{"compound": "Ba3Zn4", "space_group": "Immm", "method": "r2SCAN", "density [g/cm³]": 4.84, "energy above competing phases [meV/atom]": 32, "cohesive energy [eV/atom]": 1.89, "states at Fermi level [per eV per atom]": 0.76}
{"compound": "HfSc4N5", "space_group": "Immm", "method": "r2SCAN", "net moment [μB/atom]": 0.00}
{"compound": "BaMg2S3", "space_group": "Cmcm", "method": "r2SCAN+rVV10", "volume [Å³/atom]": 22.7}
{"compound": "SnTiO4", "space_group": "Cmmm", "method": "AMSET without the carriers' screening of phonons (r2SCAN's bands fitted to HSE06's, with spin-orbit coupling)", "share of polar phonons in the pure crystal's scattering of holes at 900 K [%]": 100, "ratio of the best axis's peak power factor with holes at 900 K by AMSET to the worst axis's at that doping": 1.3, "peak power factor with holes at 900 K by AMSET along the best axis [μW/(cm K²)]": 2.3, "conductivity with 10¹⁹ holes per cm³ at 900 K by AMSET [S/cm]": 2, "mobility with 10¹⁹ holes per cm³ at 900 K by AMSET [cm²/(V s)]": 1}